tetragonal FeRh2Ir5 in I4/mmm, no. 139 by r²SCAN => Fe 3d PDOS per atom integrated over occupied states 6.5, centre of gravity of the occupied Fe 3d states with respect to the Fermi energy -3.54 eV, Rh 4d PDOS per atom integrated over occupied states 8.1, centre of gravity of the occupied Rh 4d states with respect to the Fermi energy -3.35 eV, Ir 5d PDOS per atom integrated over occupied states 7.9, centre of gravity of the occupied Ir 5d states with respect to the Fermi energy -3.63 eV
monoclinic V2Pd6Pt in C2/m, no. 12 by r²SCAN => density of states at the Fermi energy 0.87 per eV per atom
cubic GdNi4RhH7 in F-43m, no. 216 by r²SCAN => ΔH_f -0.30 eV/atom
WPt in Pmma by r²SCAN => density of states at the Fermi level with spin-orbit coupling 0.61 per eV per atom, cohesive energy with SOC 6.60 eV/atom
Sc4SbTe2Se in P2/m, 121Sb Mössbauer spectrum by r²SCAN => isomeric shift of Sb referred to InSb 1.63 mm/s, Sb Mössbauer quadrupole coupling constant e²qQ -0.13 mm/s, principal component of the electric field gradient at the antimony site 0.30 ×10²¹ V/m², electric field gradient asymmetry η at the antimony nucleus 0.29
monoclinic ordered In0.5GaAl0.5Se3 in C2/c, no. 15 by r2SCAN+rVV10 shifted to the HSE06 gap => static refractive index n(0) 2.88, ion-clamped dielectric constant 8.29, index of refraction at 589 nm 3.25, long-wavelength birefringence 0.173, Δn at 589 nm 0.275, direct absorption onset at α = 1 μm⁻¹ 1.29 eV
Ti4Sn(PO4)6 in R-3 by r²SCAN => shortest P–O bond length 1.53 Å, shortest Ti–O bond length 1.87 Å, shortest Sn–O bond length 2.53 Å
monoclinic Tl3LaSb2Te6 in C2/m, no. 12 by r2SCAN+rVV10 => energy above the convex hull 19 meV atom⁻¹, cohesive energy 3.25 eV/atom, crystallographic density D_x 7.01 g cm⁻³, spin-orbit-corrected formation energy per atom -0.551 eV/atom
Na4PbCe3S8 in R-3m by r²SCAN => shortest Ce–S bond length 2.81 Å, shortest Na–S bond length 2.89 Å, shortest Pb–S bond length 2.94 Å
rhombohedral Ti7Al6 in R-3m, no. 166 by r²SCAN => small-sphere absorption in water over the 400–700 nm range 17 μm²/μm³, small-sphere absorption in water over the 700–1350 nm range 4.0 μm²/μm³
monoclinic La3Pt4Zn7 in C2/m, no. 12 by r²SCAN => average La Bader charge 1.57 e, average Pt Bader charge -1.38 e, average Zn Bader charge 0.12 e
tetragonal Mg4NiIr in P4/mmm, no. 123 by r²SCAN => elastic constant C11 143 GPa, elastic constant C12 62.9 GPa, elastic constant C13 53.0 GPa, elastic constant C33 68.5 GPa, elastic constant C44 69.7 GPa, elastic constant C66 72.7 GPa
rhombohedral KGeSb in R3m, no. 160 by r2SCAN+rVV10 shifted to the HSE06 gap => computed offset of the absorption onset above the band gap 0.59 eV, direct absorption onset at α = 10 μm⁻¹ 1.97 eV, coefficient of direct absorption for 589 nm light 18 per μm, ideal solar cell efficiency η (thickness L = 0.5 μm, direct absorption) 20.1 %
CaZr2Rh3 in P4/mmm by r²SCAN => K_0 114 GPa
hexagonal SrPtGe in P-6m2, no. 187 by r²SCAN => small-sphere absorption in water over the 400–700 nm range 28 μm²/μm³, small-sphere absorption in water over the 700–1350 nm range 7.3 μm²/μm³
orthorhombic Y2ScPtAu2In3 in Amm2, no. 38 by r²SCAN => mean ε2 over 800–2500 nm (interband only, no Drude term) 23
trigonal LaInTeO6 in P312, no. 149 by r²SCAN => In 5p PDOS per atom integrated over occupied states 0.7, occupied In 5p band center relative to the valence band maximum -2.87 eV, Te 5s PDOS per atom integrated over occupied states 0.7, occupied Te 5s band center relative to the valence band maximum -8.71 eV, Te 5p PDOS per atom integrated over occupied states 1.2, occupied Te 5p band center relative to the valence band maximum -4.73 eV
cubic Cr3S4 in Fd-3m, no. 227 by r²SCAN => imaginary part of the interband dielectric function at 3 eV 3.7, imaginary part of the interband dielectric function at 5 eV 6.4
monoclinic La6PdAu2N in P21/c, no. 14 by r²SCAN => average La Bader charge 1.22 e, average Pd Bader charge -1.55 e, average Au Bader charge -1.96 e, average N Bader charge -1.85 e
rhombohedral Y6RuO12 in R-3, no. 148 by r²SCAN => shear modulus μ 63.7 GPa, modulus of elasticity 168 GPa, Poisson's ratio (μ) 0.32, crystallographic density D_x 5.38 g cm⁻³, bulk modulus under hydrostatic loading 153 GPa, universal anisotropy factor A_U 0.39
tetragonal CaCoN in P4/mmm, no. 123 by r²SCAN => shortest Co–N bond length 1.76 Å, shortest Ca–N bond length 2.53 Å
hexagonal InGa2 in P63/mmc, no. 194 by r²SCAN => shortest Ga–Ga bond length 2.75 Å, shortest In–In bond length 3.07 Å
SrAl2 in Imma by r²SCAN => small-sphere absorption in water over the 400–700 nm range 10 μm²/μm³, small-sphere absorption in water over the 700–1350 nm range 3.7 μm²/μm³
orthorhombic KCeUS4 in Imma, no. 74 by HSE06 => computed E_g 2.42 eV
RbNp2SbS8 in Cm by r2SCAN+rVV10 => valence-band effective DOS at 300 K 2.6e+19 per cm³, energy separation to the next valence band of the same spin 0.52 eV, separation of the valence-band edges of the two spin channels 0.91 eV
tetragonal K2ZnCoF6 in P4/mmm, no. 123 by HSE06 => computed E_g 5.11 eV
tetragonal Ba2AuGa4Ge3 in P-4m2, no. 115 by r²SCAN => imaginary part of the interband dielectric function at 3 eV 16, imaginary part of the interband dielectric function at 5 eV 6.4
Th2AmAs3 in Immm by r2SCAN+rVV10 => size of the spin moment per americium atom with spin-orbit interaction included 6.07 μ_B
trigonal LaScNi2Si2 in P-3m1, no. 164 by r²SCAN => CIE L* 71, CIELAB a* 2, CIE 1976 b* coordinate -1, chroma C* 3
orthorhombic Sc6Ir5Cu in Cmmm, no. 65, 193Ir nuclear gamma resonance (NGR) spectrum by r²SCAN => mean IS (vs. metallic Ir) 1.37 mm/s
Zr2Rh2Au in P4/mbm by r²SCAN => small-sphere absorption in water over the 400–700 nm range 12 μm²/μm³, small-sphere absorption in water over the 700–1350 nm range 6.0 μm²/μm³
Cr2(PO4)3 in R-3 by r2SCAN+U => ΔH_f -2.16 eV/atom